In7GaSe6S2 (space group P1), neutral In vacancy (site 4 of 7), 32-atom cell by r2SCAN+D3(BJ) → average nearest-neighbor outward relaxation at the defect site -0.378 Å, displacement d_max of the most displaced host atom 1.210 Å
AlFeMnMoV (space group R3m), neutral antisite vanadium on the Al sublattice, 35-atom cell by r2SCAN → average nearest-neighbor outward relaxation at the defect site -0.017 Å, displacement d_max of the most displaced host atom 0.084 Å
ordered Sn0.5Ge0.4Si0.1 (space group Cm), point defect V_{Sn} (q = 0) (site 5 of 5), 30-atom cell by r2SCAN → average nearest-neighbor outward relaxation at the defect site -0.375 Å, displacement d_max of the most displaced host atom 0.654 Å
ZnCaSbH (space group P3m1), point defect Zn_{Ca} (q = 0), 36-atom cell by r2SCAN → average nearest-neighbor outward relaxation at the defect site 0.288 Å, displacement d_max of the most displaced host atom 0.289 Å
YMg2Si2 (space group P4/mmm), point defect Si_{Mg} (q = 0) (site 2 of 2), 30-atom cell by r2SCAN → average nearest-neighbor outward relaxation at the defect site -0.064 Å, displacement d_max of the most displaced host atom 0.173 Å
CuAg4Mg5 (space group P4/mmm), point defect V_{Ag} (q = 0) (8-fold site), 40-atom cell by r2SCAN → average nearest-neighbor outward relaxation at the defect site -0.073 Å, displacement d_max of the most displaced host atom 0.086 Å
ordered Si0.5Ge0.5 (space group Imm2), point defect V_{Ge} (q = 0) (next to 3 Ge and 1 Si), 32-atom cell by r2SCAN → average nearest-neighbor outward relaxation at the defect site -0.143 Å, displacement d_max of the most displaced host atom 0.265 Å
SnSc3O (space group Pm-3m), point defect V_{Sc} (q = 0), 35-atom cell by r2SCAN → average nearest-neighbor outward relaxation at the defect site 0.029 Å, displacement d_max of the most displaced host atom 0.199 Å